Simulation summary

## cubic Se3 W1 (space group Pm-3m, cubic)
PBEsol results
N(E) within ~0.2 eV of EF: 0.681 states/eV per atom
avg. Fermi velocity vF: 6.000 10⁵ m/s

## PrVO4 (space group I41/amd)
PBE+U results
cell volume per atom: 15.3 A^3/atom